DFT results

- CH2OH* → CH2* + OH* reaction on nickel-terminated δ-Ni2Si(100) (axes b < a < c): harmonic transition-state theory on r2SCAN+rVV10//rev-vdW-DF2 (remark: the same calculation in rev-vdW-DF2 missed its lab check on barriers) base-10 logarithm of the forward reaction rate constant in s⁻¹ at 200 °C 8.1, base-10 logarithm of the forward reaction rate constant in s⁻¹ at 300 °C 9.0, base-10 logarithm of the forward reaction rate constant in s⁻¹ at 400 °C 9.7, base-10 logarithm of the per-site reverse rate constant in s⁻¹ at 300 °C and unit coverages 1.2
- amorphous In-Ga-Zn oxide (In:Ga:Zn = 3:1:1), Zn atom (bonded to 4 O; 3.97 Å from the defect) at interstitial H (charge -1; as H on metal; nearest metals In at 1.9 Å, In at 2.0 Å, In at 2.7 Å, Zn at 2.9 Å and In at 3.2 Å): HSE06 on r2SCAN geometries (remark: such values missed their lab check; a learned potential made the glass; usually not the lowest form at this charge; includes a lasting rearrangement of the glass) QCC C_Q for Zn-67 18.5 MHz
- gaseous Te(vinyl)2, name: divinyltellurium: binary-encounter-Bethe (BEB) theory on Hartree-Fock orbitals with an ωB97M-V threshold (remark: not checked against measurements) total electron ionization (EI) cross-section maximum 14.8 Å², electron impact energy at maximum σ_ion 64 eV
- the reaction MoO2Br2* → MoOBr2* + O* on Mo(110) precovered with 10.7 O per nm², 1.12 nm² cell: optB88-vdW//rev-vdW-DF2 (remark: the same calculation in rev-vdW-DF2 missed its lab check on clean surfaces' barriers; the layer rearranges into a higher form than its reference, and a lower one may exist; it may split as it lands; the layer has a lower arrangement that the search missed; the saddle has no imaginary mode on a rigid slab; an earlier saddle may be higher) Ea from the adsorbed reactant 0.65 eV
- α-cristobalite SiO2(101) surface with 4.9 single silanol groups per nm², Cl atom (in Cl3H2MoN; bonded to Mo; accepting 2 H bonds from O) of the adsorbed product of the step O-MoCl4* + NH3 → O-MoCl3(NH2)* + HCl (earlier: MoCl5 binds at O-H and loses Cl as HCl), surface concentration Γ = 0.61 nm⁻²: r2SCAN on r2SCAN+rVV10 geometries (remark: the product may have lower forms) Bader effective charge of chlorine in the ground state -0.59 e, final-state Bader charge of Cl, including the core-hole charge 0.06 e, Bader electrons gained by the adsorbate upon core-hole creation (overestimates the charge transfer) 0.15
- diamond cubic Si, substitutional carbon dopant neighboring a substitutional antimony dopant, charge -1, Cs but nearly C3v symmetry, local vibrational mode: the 2nd highest of 2: DFT (r2SCAN) harmonic wavenumber 750 cm-1, ω_harm (64-site cell, 1 k-point) 710 cm-1, harmonic LVM frequency (defect carbon as ¹³C instead of ¹²C) 727 cm-1, harmonic frequency with one ²⁸Si atom 1.89 Å from the defect's C replaced by ³⁰Si 747 cm-1
- the reaction Ru(Me-amd)2* + O* → Ru(Me-amd)* + CH3NC(CH3)(O)NCH3* on Ru(0001), Me-amd: N,N'-dimethylacetamidinate: rev-vdW-DF2 (remark: this method missed its lab check; the saddle is only one stage's, and another may be higher; the barrier may be too low, as DFT didn't follow the whole path; DFT didn't follow the whole path) transition-state energy relative to the separately adsorbed reactants 2.33 eV
- bare (111) surface of Cu2O, ordered monolayer of the carboxylic acid C13H23F3O2 (R-COOH → RCOO* + H*, R = 12,12,12-trifluorododecyl, H* on a surface anion), areal density 3.23 nm⁻², 1-molecule supercell: r2SCAN+rVV10 on rev-vdW-DF2 geometries (remark: not checked against measurements; a non-stoichiometric surface may be more stable; protons moved, so the layer isn't quite the equation's product; includes a rearrangement of the surface) ΔE_rxn per molecule (vs uncoated surface + gas, negative if favourable) -2.57 eV
- amorphous InGaZnO4 cooled from the melt at 3 K/ps, In atom (with a share of the trapped electrons; neighbours O at 2.11, 2.26, 2.28 and 2.52 Å; nearest metal Ga at 2.64 Å; 2.87 Å from the defect) at interstitial H (charge -1; as a hydroxyl; nearest metals Ga at 2.4 Å, Ga at 2.4 Å, In at 2.6 Å, In at 2.7 Å and In at 2.9 Å): LAK on r2SCAN geometries (remark: such values missed their lab check, which had only other elements; a learned potential made the glass; metals trap two of the electrons, and in HSE06 such forms are almost never as stable as charge +1) ¹¹⁵In quadrupolar coupling constant C_Q -430 MHz, quadrupolar asymmetry parameter ηQ 0.62
- wurtzite BeO (P6_3mc, no. 186), interstitial zinc atom: DD-RSH-CAM (remark: a lower state may be missing; a further charge may be stable; this method missed its lab check) q_max (stable charge states) 2 e, q_min (lowest stable charge state) -4 e
- TiSi2(001) (Strukturbericht C54, clean surface), Si atom (bonded to 3 H, and to Ti of the surface) of intact adsorbed SiH4, surface concentration Γ = 0.64 nm⁻²: r2SCAN ΔSCF on r2SCAN+rVV10 geometries (remark: its lab check passed, but had no case like this; the thin slab distorts; the surface is metastable, as it has a lower form) Si 2p3/2 XPS peak position on a Fermi-referenced binding-energy scale calibrated with one measured line 99.92 eV, silicon 2p3/2 core-electron binding energy shift (ΔCEBE) from the same level in the substrate 0.95 eV, initial-state contribution to the Si 2p3/2 core-level shift relative to the substrate peak 0.30 eV, Si 2p3/2 core-level shift from the substrate line (final-state part only) 0.65 eV
- the gas-phase dissociative ionization e⁻ + BCl3(NH3) → BCl3⁺ + NH3 + 2 e⁻: ωB97M-V//ωB97X-D3(BJ) (remark: not checked against measurements) 0 K thermochemical threshold energy 12.40 eV